| Crystal | Symmetry | Case | Method | Remark | Result |
|---|---|---|---|---|---|
| orthorhombic H4Hg2N2BrCl | Pmm2, #25 | - | HSE06+D3 | - | elastic Debye temperature θD 174.9 K |
| YNiAl2 | Cmmm | (100) surface, 8.3 Å film | DFT (r2SCAN) | - | work function 4.16 eV |
| ZnNbF6 | R-3 | (11-20) surface, 10.5 Å film | DFT (PBEsol) | - | ionization potential (IP) 4.19 eV |
| orthorhombic UWB4 | Cmmm, #65 | neutral U-on-W antisite defect (U_{W}), 24-atom cell | DFT (r2SCAN) | - | N(E) within ~0.4 eV of EF 0.568 states/eV per atom; spin polarization near the Fermi level 18.71 %; maximum site-projected spin moment 1.675 μ_B |
| B2 PdCu | - | - | MS-B86bl | doubtful: the average over energy may be far from the value at the Fermi level itself, and can even change the other way | N(E) within ~0.4 eV of EF 1.115 states/eV per atom |
| orthorhombic La2Zr2BiSb | Fmm2, #42 | - | DFT (r2SCAN) | - | elastic Debye temperature θD 223.6 K |
| rhombohedral Ba6Sr8Ca(10-11) | R-3, #148 | 8.6 Å film | DFT (PBEsol) | - | surface energy σ 0.38 J m-2 |
| InGaPAs | P2 | Cd substituting for In (site 1 of 2), 1 in 6 | DFT (PBEsol) | - | ΔE_sub 0.81 eV |